formula & symmetry & method & remark & magnetic moment per atom [μ_B/atom] \\
\hline
In3AsSe6 & P-1 & HSE06+D3 & - & 0.00 \\
YPdAu2 & Pmmn & DFT (r2SCAN) & - & 0.00 \\
tetragonal Zn$_{15}$Be$_{16}$SnSe$_{32}$ & I$\bar{4}$, no. 82 & B3LYP & - & 0.00 \\
La4Ir6O19 & I23 & DFT (PBEsol) & the magnetic order is undecided & 0.02 \\
monoclinic Dy$_{3}$Sc$_{2}$Te$_{7}$ & C2/m, no. 12 & DFT (r2SCAN) & 4f moments left out & 0.00 \\
Cu3GaTe4 & I-42m & r2SCAN+rVV10 & - & 0.00 \\
Ca2RuGe2 & C2/m & DFT (r2SCAN) & - & 0.00 \\
trigonal Sr$_{7}$MgTa$_{32}$O$_{88}$ & P312, no. 149 & DFT (r2SCAN) & - & 0.00 \\
Bi5CuS8 & C2 & r2SCAN+rVV10 & - & 0.00 \\
trigonal InSnSe$_{3}$ & P$\bar{3}$1m, no. 162 & HSE06+D3 & - & 0.00 \\
orthorhombic Er$_{6}$CoTe$_{2}$ & Amm2, no. 38 & DFT (PBEsol) & 4f moments left out & 0.00 \\
CaTi(BO3)2 & R-3 & hybrid DFT (HSE06) & - & 0.00 \\
Pb7Ni8AlI8O48 & P1 & hybrid DFT (HSE06) & the magnetic order is undecided & 0.10 \\
K2MnO4 & Pnma & DFT (r2SCAN) & the magnetic order is undecided & 0.14 \\
orthorhombic strontium metaniobate & Pbam, no. 55 & DFT (r2SCAN) & - & 0.00 \\
orthorhombic Tl$_{5}$Nb$_{2}$S$_{4}$Cl$_{9}$ & Immm, no. 71 & r2SCAN+rVV10 & - & 0.00 \\
tetragonal La$_{5}$IrSe$_{4}$ & I4/mmm, no. 139 & DFT (r2SCAN) & - & 0.00 \\
monoclinic MnZnSb & P2$_{1}$/m, no. 11 & DFT (r2SCAN) & - & 0.00 \\
orthorhombic Mg$_{2}$InSbN$_{4}$ & Pmn2$_{1}$, no. 31 & hybrid DFT (HSE06) & - & 0.00 \\
orthorhombic V$_{6}$MnGe & Pmna, no. 53 & DFT (r2SCAN) & - & 0.03 \\
rhombohedral Cu$_{3}$VTe$_{3}$Se & R3m, no. 160 & DFT (r2SCAN) & - & 0.00 \\
orthorhombic BaLaTe$_{4}$ & Pmma, no. 51 & DFT (r2SCAN) & - & 0.00 \\
KRh4As12 & Im-3 & r2SCAN+rVV10 & - & 0.00 \\
LuScSiO5 & C2/c & DFT (r2SCAN) & - & 0.00 \\